At the transition-state theory on rev-vdW-DF2//r²SCAN+rVV10 level, H2 adsorbed on a full inhibitor layer of methanesulfonic acid (bound by MeSO3H + NH2* → CH3SO3* + NH3; 3.4 per nm²) on amorphous Si₃N₄ with surface densities of 4.3 NH₂ and 4.3 NH per nm² (1.16 nm² cell, gas at 10 Pa) (remark: r2SCAN+rVV10 missed its lab check on layers' densities and losses; one patch of a glass that a learned potential made; the slab has a lower form) shows a log10(θ) at adsorption-desorption equilibrium for the intact molecule, 250 °C, reactions ignored of -7.6.

At the ωB97X-D3(BJ) level, gaseous PtI3⁺ (triplet, rearranged, cation of: platinum triiodide) (remark: a ground state's spin is unsure) shows a net atomic charge of platinum in the Hirshfeld scheme of 0.22 e, an algebraically smallest Hirshfeld charge of an individual iodine atom of 0.23 e, a maximum I partial atomic charge (Hirshfeld) of 0.29 e, a Pt Hirshfeld spin population of 0.45, a minimum Hirshfeld atomic spin population ρs(I) of 0.40 and a max. Hirshfeld spin on any one I atom of 0.74.

At the DFT-HSE06 level, the H interstitial adjacent to the H interstitial in o-HfO₂ (Pca2₁) (charge +1, spin 1/2, about C1 symmetry, nucleus: Hf with 7 O at 2.03 to 2.27 Å, 4.65 Å from the atom with the most spin) (remark: hardly checked against measurements for such a metal; this charge is never the stable one; the electron may be partly the host's own; the orbital term is left out, and may be large; the isotropic part lacks core polarization) shows a ¹⁷⁷Hf isotropic hyperfine parameter a_iso of 22.8 MHz and a ¹⁷⁷Hf dipolar HFC A_dip (A∥ = A_iso + 2A_dip) of 0.73 MHz.

At the transition-state theory on RPBE//r²SCAN+rVV10 level, the etch step (*O)2(*S)SiF + HCl(g) → (*O)2SiClF + *SH (HCl breaking the Si-S back bond; S in place of one of the site's O neighbours) on (101)-oriented α-cristobalite SiO₂ with 4.9 single surface silanol groups per square nanometer (1.63 nm² cell) (remark: r2SCAN+rVV10 missed its lab check on barriers) shows a decadic logarithm of the barrier-crossing frequency per vacant site in s⁻¹ from the gas at 1 Torr and 25 °C of -20.5, a decadic logarithm of the barrier-crossing frequency per vacant site in s⁻¹ from the gas at 1 Torr and 250 °C of -10.6 and a decadic logarithm of the barrier-crossing frequency per vacant site in s⁻¹ from the gas at 1 Torr and 600 °C of -5.2.

At the DFT-r2SCAN level, an In atom (with a share of the trapped electrons; neighbours O at 2.19, 2.31, 2.32 and 2.33 Å; nearest metal In at 2.95 Å; 4.58 Å from the defect) at interstitial H (charge -1; as a hydroxyl; nearest metals In at 2.5 Å, Zn at 2.6 Å, In at 2.6 Å, Ga at 2.8 Å and Zn at 2.8 Å) in a-InGaZnO₄ (cooling rate 3 K/ps) (remark: a learned potential made the glass; it may ionize in a larger cell; metals trap two of the electrons, and in HSE06 such forms are almost never as stable as charge +1) shows a gain ΔNs in sphere-integrated s-state occupation, referenced to the same atom in the defect-free system of 0.21.

At the r²SCAN with HSE06 band edges level, interstitial Ta in FeSi-type RuSi (P213) (in the growth that favours it most, with chemical potentials relative to the elements of -0.8 eV for Ta) (remark: an unsure finite-size correction; a lower state may be missing; the guest may have taken a host atom's site; not checked against measurements) shows a ΔEf(q = +1) with the Fermi energy at the VBM of 6.00 eV and a ΔEf(q = 0) with the Fermi energy at the VBM of 6.66 eV.

According to r²SCAN with semicore states, a Zn atom (bonded to 4 O at 1.90 to 2.04 Å) in amorphous In-Ga-Zn oxide (In:Ga:Zn = 2:1:1) (defect-free, quenched sample 2) (remark: such values missed their lab check; a learned potential made the glass) has a C_Q(⁶⁷Zn) of 19.0 MHz.

At the DFT-HSE06 level, a-Ga₂O₃ with interstitial O (at a site where it rests at charge 0 as a peroxide ion, with O bonded to Ga at 1.92 Å, Ga at 2.08 Å, and O bonded to Ga at 1.89 Å, Ga at 2.10 Å) (remark: a learned potential made the glass; not checked against measurements, and a related check on crystals missed; a single hole may be bound too weakly; one site in one model; includes a lasting rearrangement of the glass) shows a correlation energy U including structural relaxation of -0.52 eV.

At the r²SCAN+rVV10 level, carbon-doped HfO₂ in the polar Pca2_1 phase, C on 6.25% of cation sites (stress-free, one quasi-random Hf30C2O64 cell, uniform polarization reversal with oxygen crossing the cation planes, through Pbcm) shows a volume per cation at the transition state of 32.96 Å3 and a calculated energy gap (at the transition state) of 3.95 eV.

At the RPBE//rev-vdW-DF2 level, CH₃CHCHC* dissociation to CH₃CCHC* + H* on the NiSi(111) surface exposing both Ni and Si (remark: not checked against measurements) shows a reaction energy with each species adsorbed separately of -0.43 eV.

According to DFT-r2SCAN, the O₂ interstitial in amorphous Ga-Zn oxide with a cation ratio of Ga:Zn = 5:1 (charge -1, as a superoxide ion, with O bonded to Ga at 2.09 Å, and O bonded to Ga at 2.20 Å) (remark: a learned potential made the glass) has an O–O bond length of 1.323 angstrom, a highest harmonic wavenumber of the defect with the host atoms frozen of 1179 cm⁻¹ and a ⟨q_Bader⟩ of those O atoms of -0.40 e.

According to r²SCAN on r²SCAN+rVV10 geometries, an O atom (bonded to C, and to Ru of the surface; one of 2 alike) of intact adsorbed CoCp(CO)2 on bare Ru(0001) slab (coverage 0.99 per nm²) (remark: at best metastable, as a reacted form is lower) has an atoms-in-molecules (AIM) charge on O in the ground state of -1.12 e, a Bader charge of O with the core hole (hole charge included) of -0.75 e and a ΔN_Bader of the adsorbate (core-hole state minus ground state, overestimates charge transfer) of 0.85.

According to PBE0-D3(BJ), the gas-phase reaction SiF3(OtBu) → SiF3(OH) + Me2C=CH2 (remark: not checked against measurements) has a reaction enthalpy at 298 K of 69.8 kJ mol⁻¹ and a ΔrS(298 K, 1 bar) of 181 J/(mol K).

According to LAK + Boltzmann transport with a constant mean free path, BaAu₂ (P6/mmm) (r2SCAN structure) (remark: the same calculation in r2SCAN missed its lab check) has a Hall carrier density at 295 K from the absolute value of the average Hall coefficient of 0.797 ×10²² cm⁻³ and a Hall mobility at 295 K normalized to a 1 nm mean free path of 3.04 cm2/V·s.

At the ωB97X-D3(BJ) level, gaseous CFCl2I⁻ (doublet, anion of: dichlorofluoroiodomethane) shows a distance between C and F of 1.351 angstrom, a distance from central C to ligand Cl of 1.777 angstrom, a distance between C and I of 2.777 angstrom, a bond angle ∠(Cl–C–Cl) of 110 deg, an angle subtended at C by Cl and F of 108 deg and an angle subtended at C by Cl and I of 112 deg.

According to r²SCAN+rVV10, HNEt2 adsorbed on bare Co(0001) (coverage 1.19 per nm², intact) has a Bader net charge on the adsorbed molecule or its fragments of 0.05 e, a change in work function on adsorption (ΔΦ) of -1.43 eV and a size of the Hirshfeld-partitioned spin moment on the adsorbed species of 0.06 μB.